Relaxed structures from a DFT study of the aqueous cleavage of the Si-O bond of Si(OH)F2-OSiH3 (a cluster model of SiO2) by H3PO4; no further explicit waters

They can include metastable forms and fragments. Learned potentials proposed many of the starting structures.

The reactants' complex (2 F, 7 H, 6 O, 1 P and 2 Si atoms, singlet), relaxed in B3LYP-D4 in a continuum of water:
18
pbc="F F F"
O 1.171 1.934 0.983
Si -0.303 2.335 0.508
F -1.4 1.973 1.617
F -0.34 3.932 0.448
O -0.775 1.77 -0.906
Si -1.19 0.637 -2.035
O 0.998 -2.648 -0.505
P 0.948 -1.636 0.697
O 1.97 -0.567 0.693
O -0.471 -0.942 0.727
O 1.029 -2.68 1.87
H 1.507 0.999 0.883
H -2.381 -0.108 -1.575
H -1.495 1.365 -3.287
H -0.053 -0.286 -2.25
H 0.993 -2.243 -1.392
H 1.039 -2.304 2.768
H -1.247 -1.531 0.755

The products' complex (2 F, 7 H, 6 O, 1 P and 2 Si atoms, singlet), relaxed in B3LYP-D4 in a continuum of water:
18
pbc="F F F"
O 1.789 -1.001 0.355
Si 1.528 -0.625 1.881
F 1.069 -1.908 2.701
F 2.86 -0.141 2.598
O 0.463 0.248 -1.658
Si -0.552 -0.699 -2.63
O -1.572 2.056 2.516
P -0.926 1.157 1.553
O 0.432 0.556 2.101
O -0.592 1.89 0.211
O -1.692 -0.182 1.199
H -2.579 -0.073 0.811
H -1.251 -1.582 -1.678
H 0.277 -1.467 -3.585
H -1.5 0.179 -3.351
H 1.338 -0.537 -0.398
H 1.122 0.804 -2.109
H -0.212 1.323 -0.518

An intermediate (2 F, 7 H, 6 O, 1 P and 2 Si atoms, singlet), relaxed in B3LYP-D4 in a continuum of water:
18
pbc="F F F"
O 1.185 1.574 0.683
Si 0.955 1.037 -0.879
F 2.276 1.872 -1.464
F -0.069 1.844 -1.846
O 1.484 -0.422 -1.387
Si 1.017 -2.007 -1.343
O -0.757 0.887 2.193
P -1.462 0.112 1.041
O -1.803 -1.341 1.496
O -2.915 0.648 0.847
O -0.616 0.162 -0.201
H 1.941 2.164 0.829
H 0.797 -2.454 0.053
H 2.123 -2.788 -1.943
H -0.22 -2.212 -2.133
H 0.107 1.281 1.838
H -1.044 -1.934 1.653
H -2.999 1.577 0.564

An intermediate (2 F, 7 H, 6 O, 1 P and 2 Si atoms, singlet), relaxed in B3LYP-D4 in a continuum of water:
18
pbc="F F F"
O -0.885 -0.029 2.139
Si -0.704 0.893 0.794
F 0.156 2.262 0.833
F -2.158 1.678 0.936
O 0.971 -0.035 0.647
Si 1.822 -0.867 1.87
O 1.053 -0.372 -1.892
P -0.408 -0.169 -2.062
O -1.119 -1.513 -2.437
O -0.835 0.806 -3.219
O -1.072 0.373 -0.757
H -1.674 0.141 2.677
H 3.147 -1.129 1.269
H 1.924 0.031 3.033
H 1.139 -2.134 2.195
H 1.254 -0.184 -0.316
H -2.084 -1.481 -2.575
H -0.53 1.728 -3.137
